PBEsol predicts that Ti3NbMn4 (#47) has a lattice parameter a of 2.967 Å, a unit cell dimension b of 4.192 Å and a lattice parameter c of 8.360 Å.
PBEsol predicts that tungsten trioxide (#129) has a calculated width of the largest electronic gap close to EF of 0.534 eV and a calculated energy gap between occupied and unoccupied states of 0.534 eV. Experiment gives WO3 (P21/c) a band gap of 2.7 eV (indirect).
HSE06+D3(BJ) gives Ti on the Sc site (Ti_Sc) (4-fold site) in Sc2I3 (#12) (with 12.5% titanium) a calculated width of the largest electronic gap close to EF of 0.912 eV, a calculated energy gap between occupied and unoccupied states of 0.912 eV, a total spin magnetic moment of the cell of 1 μ_B and a largest atomic spin magnetic moment of 1.221 μ_B.
LDA gives ScV2Ga4 (#139) an average DOS within approximately ±0.4 eV of the Fermi level of 0.585 states/eV per atom.